First-principles data

Formula  Symmetry  Theory  Result
Sb2 Zr1  Pnnm  r2SCAN+rVV10  ρ_calc 7.57 g cm⁻³; E_coh 4.52 eV/atom; DOS at E_F 0.174 per eV per atom
VCo4  I4/m  DFT-r2SCAN  formation energy 0.0 eV/atom
V6Fe3B  Cmcm  DFT-r2SCAN  ρ_calc 6.63 g cm⁻³; E_hull (compound itself excluded from the hull) 43 meV per atom; E_coh 5.05 eV/atom; DOS at E_F 0.61 per eV per atom
Cs1 I1 Te3  C2/m  DFT-r2SCAN  average volume per atom 48 Å^3/atom
W3SiN5  P-31m  DFT-r2SCAN  ρ_calc 11.11 g cm⁻³; E_hull (compound itself excluded from the hull) 115 meV per atom; E_coh 6.47 eV/atom; DOS at E_F 0.01 per eV per atom
V3O4  C2/c  r2SCAN+U  B_0 152 GPa
O3 Zn1 Zr1  Pc  DFT-r2SCAN  ρ_calc 5.86 g cm⁻³; E_hull (compound itself excluded from the hull) 24 meV per atom; E_coh 6.01 eV/atom
Al3 Hf1 Si1  P4_2/nmc  DFT-r2SCAN  average volume per atom 17 Å^3/atom
Fe2 O5 Si1 Sr1  Cc  r2SCAN+U  ρ_calc 4.23 g cm⁻³; E_hull (compound itself excluded from the hull) 73 meV per atom
In1 Pd14 Te1  P4/mmm  DFT-r2SCAN  B_0 170 GPa
Al1 Ir1 S5 Sr2  Pnma  DFT-r2SCAN  magnetization M 0.0 Bohr magnetons per atom
Bi2 Fe2 O7  P1  r2SCAN+U  formation energy -1.3 eV/atom